Computed values

Compound & Symmetry & System & Theory & Remark & Work function φ [eV] \\
\hline
rhombohedral Pt$_3$Ni$_4$(11-20) slab & R-3m & slab thickness = 5.3 Å & r2SCAN & - & 4.89 \\
Ta2W & P-3m1 & (10-10) surface, 7.9 Å film & HISS & - & 3.94 \\
tetragonal Hf$_2$CrIn(110) slab & P4/mmm & slab thickness = 9.2 Å & TASK & doubtful: the cells may be in different spin or electronic states, so their differences needn't come from the stated change & 4.28 \\
tetragonal Pd$_4$Au$_5$(100) slab & I4/mmm & slab thickness = 4.3 Å & HSE06 & - & 4.83 \\
Hf$_2$Se & - & slab model of the (0001) surface, ~12 Å thick, outermost Hf replaced by Ti & LDA & - & 4.15 \\
D022 NbAl$_3$(100) slab & I4/mmm & slab thickness = 3.8 Å & rev-vdW-DF2 & - & 4.34 \\
tetragonal TiPd(110) slab & P4/mmm & slab thickness = 21.7 Å & rev-vdW-DF2 & - & 4.32 \\
tetragonal HfTiAg$_2$(110) slab & P4mm & slab thickness = 7.1 Å & HSE06 & - & 4.31 \\
TaCrAlC & - & (10-10) film, about 8 Å thick (on the ordered crystal's own axes), with Si for the outermost Al & r2SCAN & doubtful & 4.38 \\
monoclinic Co$_2$Cu$_5$(001) slab & C2/m & slab thickness = 7.6 Å & HSE12s & doubtful: the cells may be in different spin or electronic states, so their differences needn't come from the stated change & 4.05 \\
cubic TiPdZn$_2$(110) slab & F-43m & slab thickness = 4.3 Å & r²SCAN+SOC & - & 4.41 \\
tetragonal FeZn$_2$(001) slab & I4$_1$/amd & slab thickness = 21.8 Å & BEEF-vdW & - & 4.62 \\
tetragonal Ir$_3$Co(100) slab & I4/mmm & slab thickness = 7.5 Å & LDA & - & 5.38 \\
CoPt2Ni3 & P3m1 & (11-20) surface, 6.6 Å film & r2SCAN & - & 4.67 \\
monoclinic NbSn$_3$S$_8$ & C2/m & 2D sheet, layer count 1 & BEEF-vdW & doubtful & 5.94 \\
Ta2NbVN4 & P-6m2 & (11-20) surface, 7.2 Å film & LDA & doubtful & 4.05 \\